Computed values

PdCuIn4 (I422), (100) surface, 6.6 Å film / r2SCAN+SOC (remark: doubtful: it includes the strain energy of another functional's geometry) / surface formation energy: 0.74 J/m²
NaTlO2 (I41/amd), (101) surface, 8.5 Å film / r2SCAN+rVV10 / surface formation energy: 0.77 J/m²
cotunnite (PbCl2) (Pnma), (110) surface, 5.4 Å film / LDA (remark: doubtful: it includes the strain energy of another functional's geometry) / surface formation energy: 0.32 J/m²
(100) CoRhP surface (#129), 19.2 Å slab / HSE06 (remark: doubtful: it includes the strain energy of another functional's geometry) / surface formation energy: 2.23 J/m²
(112̄0) Al₃GaAsSb₃ surface (#156), 8.5 Å slab / r²SCAN / surface formation energy: 0.52 J/m²
(101̄0) Al₃FeTi₂ surface (#194), 4.4 Å slab / EAM (force field) / surface formation energy: 1.13 J/m²
(110) Ag₂BaSiSe₂Te₂ surface (#42), 7.3 Å slab / HISS (remark: doubtful: it includes the strain energy of another functional's geometry) / surface formation energy: 0.22 J/m²
(001) BaAs₃ surface (#14), 8.5 Å slab / LDA (remark: doubtful: it includes the strain energy of another functional's geometry) / surface formation energy: 0.59 J/m²
(112̄0) HgLiRbF₆ surface (#149), 5.4 Å slab / HSE12s+SOC (remark: doubtful: it includes the strain energy of another functional's geometry) / surface formation energy: 0.10 J/m²
(110) Al₅Ni₄Co surface (#12), 7.6 Å slab / MEAM (force field) / surface formation energy: 1.83 J/m²
(100) In₂AgNaTe₄ surface (#121), 12.8 Å slab / PBEsol / surface formation energy: 0.51 J/m²
(010) AgH₃NBr surface (#11), 11.8 Å slab / r²SCAN / surface formation energy: 0.13 J/m²
(100) GaInAu₃Sb surface (#11), 7.7 Å slab / PBEsol / surface formation energy: 0.80 J/m²
(001) TiBaO₃ surface (#11), 12.6 Å slab / vdW-DF (remark: doubtful: it includes the strain energy of another functional's geometry) / surface formation energy: 0.47 J/m²
ScZr2Bi (Cmcm), (110) surface, 8.3 Å film / SG4 (remark: doubtful: it includes the strain energy of another functional's geometry) / surface formation energy: 1.73 J/m²
(112̄0) Sc₂TeSe surface (#194), 5.8 Å slab / PBEsol / surface formation energy: 0.95 J/m²
La2CoNiO6 (R-3), (11-20) surface, 5.4 Å film / MACE-MPA-0 (machine-learned potential) / surface formation energy: 0.80 J/m²
(100) Ga₅Mn₂ surface (#127), 8.7 Å slab / PBEsol / surface formation energy: 1.36 J/m²
(001) Bi₂NiO₆ surface (#136), 14.7 Å slab / HSE06 (remark: doubtful: it includes the strain energy of another functional's geometry) / surface formation energy: 1.55 J/m²
(110) AgCaSr surface (#12), 16.1 Å slab / PET-MAD-S 1.6 (machine-learned potential) / surface formation energy: 0.66 J/m²
(110) RhAgCs₂F₆ surface (#225), 9.3 Å slab / PBEsol / surface formation energy: 0.38 J/m²
(001) GaLa₂Te surface (#63), 4.4 Å slab / mBEEF (remark: doubtful: it includes the strain energy of another functional's geometry) / surface formation energy: 0.70 J/m²
Cd4SnS5 (I4/mmm), (001) surface, 13.6 Å film / PBEsol / surface formation energy: 0.42 J/m²
(112̄0) Al₄P₂AsSb surface (#156), 8.0 Å slab / PBEsol / surface formation energy: 0.64 J/m²
(100) Pd₃Ca₂Sb₂ surface (#12), 5.0 Å slab / PBEsol / surface formation energy: 0.82 J/m²
(101) Co₂IrHf₂ surface (#127), 9.1 Å slab / HSE06 (remark: doubtful: it includes the strain energy of another functional's geometry) / surface formation energy: 2.33 J/m²
(101̄0) Y₂SiSe surface (#166), 3.5 Å slab / PBEsol / surface formation energy: 1.41 J/m²
(112̄0) Ga₄NiCo₂Ir surface (#166), 10.3 Å slab / PBEsol / surface formation energy: 1.41 J/m²
(101) ZnRh₅ surface (#123), 5.2 Å slab / HSE12s (remark: doubtful: it includes the strain energy of another functional's geometry) / surface formation energy: 2.30 J/m²
(110) GaInIr₂ surface (#123), 12.6 Å slab / HSE12s+SOC (remark: doubtful: it includes the strain energy of another functional's geometry) / surface formation energy: 1.80 J/m²
(112̄0) CdK₂Rb₂P₂ surface (#166), 5.8 Å slab / MACE-MPA-0 (machine-learned potential) / surface formation energy: 0.17 J/m²
(110) Ni₅Sc₄Sr surface (#123), 6.8 Å slab / WC (remark: doubtful: it includes the strain energy of another functional's geometry) / surface formation energy: 1.39 J/m²